* Ge1−xSnx (x = 0.09375)/AlxGa1−xAs (x = 0.25) heterojunction on a (110) Ge substrate: HSE06 with spin–orbit coupling (remark: this method failed a lab check: barrier for electrons) electron barrier from the first layer into the second 0.315 eV